Computed values

Task: estimate the DFT (LDA) result for alpha-vanadia(010) surface (11.5 Å thin film) (remark: doubtful: it includes the strain energy of another functional's geometry).
Answer: surface energy 0.97 J/m2

Q: What does vdW-DF-cx give for FeCo2(001) surface (#63) (4.1 Å thin film)?
A: The work function is 4.79 eV.

Task: estimate the DFT (PBEsol) result for Ni2Cu3(001) surface (#12) (11.8 Å thin film).
Answer: surface energy 2.71 J/m2

Q: What does DFT (LDA) give for CsKNO8I (#119)?
A: The volume is 16.4 Å³/atom.